PET-OMAD-S (machine-learned potential) predicts that C2Lu4SbSn (P-6m2, No. 187) has a volume of 19.6 Å³ per atom.
r²SCAN+D3(BJ) predicts that RbNa2TaSe4 (I-42m) has a volume of 30.8 Å³ per atom.
rVV10 gives Se3TeVW (P3m1, No. 156) a magnetic moment of 0.16 μB per atom.
GGA-PBEsol predicts that CdLi2SeSnTe3 (Cm, No. 8) has a lowest optical phonon at the zone centre (negative if imaginary) of 37.85 cm⁻¹.